Computed values

r2SCAN+U+rVV10 shifted to the HSE06 gap predicts that rhombohedral MnBr2 (R-3m) has a refractive index perpendicular to the c axis at 589 nm of 2.01 and a refractive index along the c axis at 589 nm of 1.96.